BaSrNBr (R3m) was studied in PET-MAD-S 1.6 (machine-learned potential), where its polycrystalline shear modulus in the Voigt-Reuss-Hill approximation equals 24.43 GPa, its E_VRH equals 61.62 GPa, its elastic tensor component C11 equals 75.33 GPa, its elastic tensor component C12 equals 26.25 GPa, its elastic tensor component C13 equals 25.75 GPa and its elastic tensor component C33 equals 81.51 GPa.
Within GGA-PBE, TiSiC2 (P3m1, #156) is found to have a polycrystalline shear modulus in the Voigt-Reuss-Hill approximation of 77.38 GPa, an E_VRH of 203.2 GPa, an elastic tensor component C11 of 329.5 GPa, an elastic tensor component C12 of 110.5 GPa and an elastic tensor component C13 of 105.2 GPa.
low quartz (SiO2) was studied in PBE+D3(BJ), where its polycrystalline shear modulus in the Voigt-Reuss-Hill approximation equals 42.50 GPa, its E_VRH equals 96.48 GPa, its elastic tensor component C11 equals 86.04 GPa, its elastic tensor component C12 equals 18.22 GPa and its elastic tensor component C13 equals 19.40 GPa. Experiment gives SiO2 (P3121) a shear modulus of 45 GPa (quartz, isotropic polycrystalline average), a Young's modulus of 76 GPa (quartz, single crystal, whisker, along whisker axis), a C11 of 87 GPa (quartz, single crystal, 298 K, adiabatic), a C12 of 6.9 GPa (α-quartz, single crystal) and a C13 of 11.93 GPa (α-quartz).
MgZn6O7 (Imm2, #44) was studied in MACE-MPA-0 (machine-learned potential), where its polycrystalline shear modulus in the Voigt-Reuss-Hill approximation equals 42.34 GPa, its E_VRH equals 114.4 GPa, its Voigt-Reuss-Hill Poisson ratio ν_VRH equals 0.351, its longitudinal acoustic velocity (polycrystalline average) equals 6.033 km/s, its shear sound speed (polycrystalline) equals 2.892 km/s and its Debye temperature from elastic constants equals 418.5 K.
Within MACE-MPA-0 (machine-learned potential), Ti2W2C3N (Fmm2) is found to have a polycrystalline shear modulus in the Voigt-Reuss-Hill approximation of 132.3 GPa, an E_VRH of 350.2 GPa, a Voigt-Reuss-Hill Poisson ratio ν_VRH of 0.324, a longitudinal acoustic velocity (polycrystalline average) of 7.005 km/s, a shear sound speed (polycrystalline) of 3.577 km/s and a Debye temperature from elastic constants of 548.2 K.
CdBe4S5 (R3m) was studied in PET-OMAD-S (machine-learned potential), where its polycrystalline shear modulus in the Voigt-Reuss-Hill approximation equals 44.78 GPa, its E_VRH equals 113.5 GPa, its elastic tensor component C11 equals 136.4 GPa, its elastic tensor component C12 equals 48.94 GPa, its elastic tensor component C13 equals 43.40 GPa and its elastic tensor component C33 equals 194.5 GPa.
Within EAM (force field), FePtNi6 (P4/mmm, #123) is found to have a polycrystalline shear modulus in the Voigt-Reuss-Hill approximation of 71.00 GPa, an E_VRH of 188.9 GPa, an elastic tensor component C11 of 241.6 GPa, an elastic tensor component C12 of 158.5 GPa, an elastic tensor component C13 of 163.7 GPa and an elastic tensor component C33 of 218.6 GPa.
InBNP (P3m1) was studied in GGA-PBE (remark: doubtful), where its polycrystalline shear modulus in the Voigt-Reuss-Hill approximation equals 72.90 GPa, its E_VRH equals 183.1 GPa, its elastic tensor component C11 equals 231.9 GPa, its elastic tensor component C12 equals 65.25 GPa, its elastic tensor component C13 equals 49.32 GPa and its elastic tensor component C33 equals 347.7 GPa.
GaAlAsSb (R3m) was studied in MACE-MPA-0 (machine-learned potential), where its polycrystalline shear modulus in the Voigt-Reuss-Hill approximation equals 27.96 GPa, its E_VRH equals 72.01 GPa, its elastic tensor component C11 equals 101.1 GPa, its elastic tensor component C12 equals 38.54 GPa, its elastic tensor component C13 equals 30.03 GPa and its elastic tensor component C33 equals 109.2 GPa.
Within GGA-PBE, Rb2SnF6 (P-3m1, #164) is found to have a polycrystalline shear modulus in the Voigt-Reuss-Hill approximation of 9.60 GPa, an E_VRH of 25.14 GPa, an elastic tensor component C11 of 41.32 GPa, an elastic tensor component C12 of 16.43 GPa and an elastic tensor component C13 of 13.43 GPa.
Within SevenNet-0 (machine-learned potential), NiPtCo (P3m1, #156) (remark: not the ground state) is found to have a polycrystalline shear modulus in the Voigt-Reuss-Hill approximation of 75.89 GPa, an E_VRH of 206.4 GPa, an elastic tensor component C11 of 379.7 GPa, an elastic tensor component C12 of 200.1 GPa, an elastic tensor component C13 of 162.6 GPa and an elastic tensor component C33 of 402.6 GPa.
Within MACE-MPA-0 (machine-learned potential), Fe4PbSi3 (R3, #146) is found to have a polycrystalline shear modulus in the Voigt-Reuss-Hill approximation of 57.53 GPa, an E_VRH of 151.9 GPa, an elastic tensor component C11 of 231.2 GPa, an elastic tensor component C12 of 97.14 GPa, an elastic tensor component C13 of 98.18 GPa and an elastic tensor component C33 of 220.3 GPa.
L12 ScGa3 (Pm-3m) (on the lattice of ScAl3) was studied in SevenNet-l3i5 (machine-learned potential), where its polycrystalline shear modulus in the Voigt-Reuss-Hill approximation equals 19.86 GPa, its E_VRH equals 54.33 GPa, its elastic tensor component C11 equals 97.10 GPa, its elastic tensor component C12 equals 54.23 GPa, its elastic tensor component C44 equals 18.87 GPa and its Voigt-Reuss-Hill Poisson ratio ν_VRH equals 0.368.
Within PET-OMat-S (machine-learned potential), In4Ga2P3As3 (Cm, #8) is found to have a polycrystalline shear modulus in the Voigt-Reuss-Hill approximation of 31.26 GPa, an E_VRH of 79.17 GPa, a Voigt-Reuss-Hill Poisson ratio ν_VRH of 0.266, a Vickers hardness (empirical model) of 4.720 GPa, a longitudinal acoustic velocity (polycrystalline average) of 4.485 km/s and a shear sound speed (polycrystalline) of 2.531 km/s.
InB2N3 (P3m1, #156) was studied in PET-OMat-S (machine-learned potential), where its polycrystalline shear modulus in the Voigt-Reuss-Hill approximation equals 97.69 GPa, its E_VRH equals 254.0 GPa, its elastic tensor component C11 equals 282.8 GPa, its elastic tensor component C12 equals 146.8 GPa, its elastic tensor component C13 equals 129.6 GPa and its elastic tensor component C33 equals 613.4 GPa.
ordered Ti0.5Zr0.5Mo2N3 (P3m1, #156) was studied in MACE-MPA-0 (machine-learned potential), where its polycrystalline shear modulus in the Voigt-Reuss-Hill approximation equals 156.9 GPa, its E_VRH equals 405.5 GPa, its elastic tensor component C11 equals 510.7 GPa, its elastic tensor component C12 equals 206.4 GPa, its elastic tensor component C13 equals 216.2 GPa and its elastic tensor component C33 equals 644.0 GPa.